Simulation summary

DFT-PBEsol predicts that In7N5As2 (R3m) has a ρ of 6.561 g/cm3, an average nearest-neighbor distance of 2.248 Å, a cell parameter a of 3.688 Å, a cell parameter along the c axis of 65.98 Å and a mean distance between the nitrogen site and the 4 closest atoms of 2.206 Å.

PET-MAD-S 1.6+D3(BJ) (machine-learned potential) gives orthorhombic AsNb4P5Ta2 (Imm2) a bulk modulus B of 170 GPa.

DFT-PBEsol predicts that γ-AlLiO2 (-0.5% (001) biaxial strain) has an out-of-plane strain normal to (001) of 0.424 %.

DFT-PBEsol gives monoclinic CrCsF3 (C2/m) a mean atomic volume of 19.4 A^3/atom.

DFT-r2SCAN gives monoclinic N7Nb2Ta2V3 (C2/m) (+1.2% (001) biaxial strain) a theoretical energy band gap of 0.00 eV.

rev-vdW-DF2 gives orthorhombic AlBSb2 (Pmma) a ρ of 4.454 g/cm3, an average nearest-neighbor distance of 2.273 Å, a cell parameter a of 7.171 Å, a b-axis lattice constant of 4.022 Å, a cell parameter along the c axis of 7.272 Å and a mean radius of the first coordination shell around the antimony site of 2.215 Å.

vdW-DF-C09 gives cubic AgCd2In (F-43m) (remark: without LO-TO splitting) a maximum zone-center phonon frequency (no LO-TO splitting) of 130 1/cm.

DFT-PBE predicts that tetragonal Ag2CaHfSn4 (P4/mmm) (uniaxially strained by -1.5% along [110]) has a mean atomic volume of 23.2 A^3/atom.

GLLB-SC predicts that a two-dimensional structure of PdTe2 (+1% equibiaxial in-plane strain) (remark: doubtful) has a direction-averaged hole mass m_h (harmonic mean) of 0.855 m0.

PET-MAD-S 1.6 (machine-learned potential) gives C15 Al2Sc (Fd-3m) a mean atomic volume of 17.8 A^3/atom.

DFT-PBE gives hexagonal BiPb2 (P6/mmm) a mean atomic volume of 32.0 A^3/atom.

DFT-PBEsol predicts that zinc blende CSi (+0.5% (001) biaxial strain) has a CBM effective mass of 0.29 m0. In experiments on unstrained CSi (zincblende, F-43m), the electron mass is 0.31 m_e.